Simulation summary

When gaseous RhI(CO)3 (name: tricarbonyliodorhodium) is calculated with ωB97X-D3(BJ), the largest C–Rh–I bond angle is 180 °.